crystal & space group & theory & mean atomic volume [Å^3/atom] \\
\hline
DyAgCu3Au intermetallic & Cm & DFT (PBEsol) & 15.7 \\
InPd$_{2}$Sr & #59 & DFT (PBEsol) & 23.2 \\
GaCuZr & #62 & DFT (PBEsol) & 16.0 \\
La3Zn2 & I4/mmm & PET-MAD-S 1.6 (machine-learned potential) & 28.6 \\
Ta$_{3}$Te$_{2}$Se$_{4}$ & #8 & BEEF-vdW & 25.5 \\
Cu$_{2}$AgAsS$_{4}$ & #42 & DFT (PBEsol) & 19.1 \\
ordered Mg$_{0.2}$Cd$_{0.6}$Hg$_{0.2}$O & #8 & DFT (PBEsol) & 12.7 \\
CuFeNb$_{3}$ & #69 & r2SCAN meta-GGA & 15.9 \\
NbTiPb$_{2}$O$_{6}$ & #123 & MACE-MPA-0 (machine-learned potential) & 13.3 \\
Sn2TeSeO10 & C2 & DFT (PBEsol) & 15.1 \\
AlZnPd$_{4}$Zr$_{2}$ & #164 & DFT (PBEsol) & 16.7 \\
MoV$_{5}$ & #12 & DFT (PBEsol) & 13.3 \\